Task: estimate the ωB97M-V//ωB97X-D3(BJ) result for gaseous WCl4(OiPr)2 (name: tetrachlorodiisopropoxotungsten) (remark: not checked against measurements).
Answer: IE_v 10.31 eV

Task: estimate the ωB97M-V//ωB97X-D3(BJ) result for gaseous Hf(OMe)3(OSiMe3) (name: trimethoxo(trimethylsiloxo)hafnium) (remark: not checked against measurements).
Answer: IE_v 9.70 eV and adiabatic ionization energy (AIE) 8.83 eV

Task: estimate the CCSD(T)//ωB97X-D3(BJ) result for gaseous MoCl4(OH) (name: tetrachloro(hydroxo)molybdenum) (remark: not checked against measurements; a large triples correction).
Answer: IE_v 9.13 eV

Q: What does CCSD(T)//ωB97X-D3(BJ) give for gaseous Ru(MeCp)H (name: hydrido(methylcyclopentadienyl)ruthenium) (remark: not checked against measurements)?
A: The IE_v is 7.38 eV, the adiabatic ionization energy (AIE) is 7.07 eV and the electron affinity (vertical) is 0.45 eV.

Task: estimate the PBE0-D3(BJ)//ωB97X-D3(BJ) result for gaseous CrO2(NEtMe)2 (name: bis(ethylmethylamido)dioxochromium) (remark: not checked against measurements; the double hybrid and the other functionals disagree).
Answer: IE_v 7.58 eV, adiabatic ionization energy (AIE) 7.26 eV, electron affinity (vertical) 1.11 eV, adiabatic EA 2.00 eV and anion vertical detachment energy 2.51 eV

Q: What does CCSD(T)//ωB97X-D3(BJ) give for gaseous ZnMe2(SMe2) (name: (dimethyl sulfide)dimethylzinc) (remark: not checked against measurements)?
A: The IE_v is 8.77 eV and the adiabatic ionization energy (AIE) is 7.78 eV.

Task: estimate the ωB97M-V//ωB97X-D3(BJ) result for gaseous MgCp(NEt2) (name: (cyclopentadienyl)(diethylamido)magnesium) (remark: not checked against measurements).
Answer: IE_v 7.01 eV and adiabatic ionization energy (AIE) 6.76 eV

Q: What does CCSD(T)//ωB97X-D3(BJ) give for gaseous RhOI2 (name: diiodooxorhodium) (remark: not checked against measurements; this method's vertical and adiabatic electronic energies are in an impossible order, so at least one is poor)?
A: The IE_v is 9.06 eV and the adiabatic ionisation potential (AIP) for forming the rearranged cation is 9.53 eV.

Task: estimate the PBE0-D3(BJ)//ωB97X-D3(BJ) result for gaseous MgCp2(NH3) (name: amminebis(cyclopentadienyl)magnesium) (remark: not checked against measurements).
Answer: IE_v 7.18 eV and adiabatic ionization energy (AIE) 6.99 eV

Task: estimate the CCSD(T)//ωB97X-D3(BJ) result for gaseous BCl(NMe2)2 (name: chlorobis(dimethylamino)borane).
Answer: IE_v 8.23 eV

Task: estimate the ωB97M-V//ωB97X-D3(BJ) result for gaseous CoCp(PMe3) (name: (cyclopentadienyl)(trimethylphosphine)cobalt) (remark: not checked against measurements).
Answer: IE_v 5.99 eV and adiabatic ionization energy (AIE) 5.80 eV

Task: estimate the r2SCAN-D4//ωB97X-D3(BJ) result for gaseous La(NH2)(OEt)2 (name: amidodiethoxolanthanum) (remark: not checked against measurements).
Answer: IE_v 7.73 eV, adiabatic ionization energy (AIE) 7.24 eV, electron affinity (vertical) 0.35 eV, adiabatic EA 0.45 eV and anion vertical detachment energy 0.54 eV

Task: estimate the B2GP-PLYP-D3(BJ)//ωB97X-D3(BJ) result for gaseous Te(OH)(OtBu) (name: (tert-butoxo)(hydroxo)tellurium) (remark: not checked against measurements).
Answer: IE_v 8.01 eV, adiabatic ionization energy (AIE) 7.73 eV, adiabatic EA 1.07 eV and anion vertical detachment energy 2.61 eV

Task: estimate the PBE0-D3(BJ)//ωB97X-D3(BJ) result for gaseous Mn(OH)(acac) (name: (acetylacetonato)(hydroxo)manganese) (remark: not checked against measurements).
Answer: IE_v 8.28 eV, adiabatic ionization energy (AIE) 7.42 eV, electron affinity (vertical) 0.18 eV, adiabatic EA 0.47 eV and anion vertical detachment energy 0.77 eV

Task: estimate the r2SCAN-D4//ωB97X-D3(BJ) result for gaseous MoCl(NCMe)2 (name: bis(acetonitrile)chloromolybdenum) (remark: not checked against measurements).
Answer: IE_v 7.60 eV, adiabatic ionisation potential (AIP) for forming the rearranged cation 6.91 eV, electron affinity (vertical) 0.90 eV and anion vertical detachment energy 1.68 eV

Task: estimate the ωB97M-V//ωB97X-D3(BJ) result for gaseous TiEt4 (name: tetraethyltitanium) (remark: not checked against measurements).
Answer: IE_v 8.69 eV, adiabatic ionisation potential (AIP) for forming the rearranged cation 7.48 eV, electron affinity (vertical) 0.24 eV, adiabatic EA 0.78 eV and anion vertical detachment energy 1.09 eV